Computed values

We ran r²SCAN on Mn₂RuIr [P4/mmm, no. 123] and found that its bulk modulus B0 is 208 GPa.